Calculated properties

Formula; System; Theory; Remark; Added area-specific resistance vs. the undoped boundary [fΩ m²]; Specific resistance [fΩ m²]; Mean reflection coefficient for electrons [%]; Specific Landauer conductance (per unit area) [×10¹⁵ S/m²]
Ni impurity at the fcc Rh Σ9 (114)[1-10] symmetric tilt GB; on Rh sites, solute coverage 3.26 atoms/nm²; LDA + Landauer transport; "the same calculation in r2SCAN missed its lab check on pure metals' clean boundaries; what a magnetic solute adds depends strongly on the functional; the functionals differ on the solute's moment; may not be converged; its magnetic state is unsure"; 0.003; 0.421; 49.8; 1.184
F impurity at the hcp Ru (11-22)[1-100] symmetric tilt GB; on Ru sites, solute coverage 1.06 atoms/nm²; r²SCAN + Landauer transport; "this method missed its lab check on pure metals' clean boundaries; may not be converged"; 0.094; 0.486; 45.0; 0.9253
W solute at the fcc Ir Σ5 (001) twist boundary; on Ir sites, solute coverage 1.35 atoms/nm²; LAK + Landauer transport; "the same calculation in r2SCAN missed its lab check on pure metals' clean boundaries; may not be converged"; 0.065; 0.688; 57.8; 0.8402
P at the Σ5 (210)[001] symmetric tilt grain boundary in bcc W; substituting for W, 1.11 solute atoms per nm²; PBEsol + Landauer transport; "the same calculation in r2SCAN missed its lab check on pure metals' clean boundaries; the functionals differ widely on the added resistance; may not be converged"; 0; 1.33; 55.5; 0.4162
P substituting for Al at the Σ5 (310)[001] symmetric tilt grain boundary in θ-CuAl2; with 2.2 solute atoms per square nanometre; r²SCAN + Landauer transport; "this method missed its lab check on pure metals' clean boundaries; may include another fault beside the boundary; may not be converged"; 0.218; 0.720; 40.0; 0.5551
symmetric Σ17 (530)[001] tilt boundary in bcc Mo with Ag atoms at the interface; on Mo sites, solute coverage 1.15 atoms/nm²; r²SCAN + Landauer transport; "this method missed its lab check on pure metals' clean boundaries; may not be converged"; -0.003; 0.858; 50.7; 0.5906